Calculated properties

Cu$_{3}$AgCd$_{2}$Ge$_{2}$S$_{4}$Se$_{4}$ in C2, monoclinic; PBEsol; enthalpy of formation -0.35 eV per atom
Rb$_{2}$CuAuCl$_{6}$ in I4/mmm, tetragonal; HSE06 (remark: doubtful: two programs disagree under PBEsol); reflectance at 589 nm 26.36 %; extinction coefficient at 589 nm 1.292
YAg7Al5 in C2, neutral Ag vacancy (next to 5 Ag, 5 Al and 2 Y), 26-atom cell, from the pure elements; TM (remark: doubtful: it includes the strain energy of another functional's geometry); formation energy 1.29 eV
BaCrS$_{2}$ in P4/nmm, tetragonal, (1 0 0) surface, film thickness 6.8 Å; HSE06 (remark: doubtful); calculated E$_{gap}$ 0.77 eV
MgRh$_{2}$Al in P4/mmm, tetragonal, point defect In$_{Mg}$, site fraction 1/8; r2SCAN; D(E) averaged from about 0.4 eV below to about 0.4 eV above E$_{F}$ 0.268 states/eV per atom
Pt$_{13}$Ag$_{3}$ in Amm2, orthorhombic, neutral point defect Pt$_{Ag}$ (next to 2 Ag and 10 Pt), Pt-rich limit, 32-atom supercell; r2SCAN; formation energy 0.18 eV
La$_{3}$CoGa$_{3}$Ge$_{2}$ in P31m, trigonal; r2SCAN; D(E) averaged from about 0.4 eV below to about 0.4 eV above E$_{F}$ 0.409 states/eV per atom; degree of spin polarisation around E$_{F}$ 13.89 %; highest spin magnetic moment among all atomic sites 0.866 μB
Ta$_{2}$Nb$_{2}$MoP$_{5}$ in P-6m2, hexagonal, point defect Pb$_{Ta}$, site fraction 1/6; PBEsol; D(E) averaged from about 0.4 eV below to about 0.4 eV above E$_{F}$ 0.347 states/eV per atom
V$_{4}$WRu in Cmmm, orthorhombic; MACE-MPA-0 (machine-learned potential); compression modulus 253 GPa
NpSb$_{2}$ (neptunium diantimonide) in Cmce, orthorhombic; SOGGA (remark: doubtful: it includes the strain energy of another functional's geometry); enthalpy of formation -0.08 eV per atom
Sc$_{4}$PtIn$_{3}$ in P4/mmm, tetragonal, neutral point defect Va$_{Sc}$ (12-fold site), relative to the pure elements, supercell of 32 atoms; HSE06 (remark: doubtful: it includes the strain energy of another functional's geometry); formation energy 1.30 eV
Cd$_{3}$HgS$_{2}$SeTe in Amm2, orthorhombic; Stillinger-Weber (force field); average volume per atom 27.7 Å³ per atom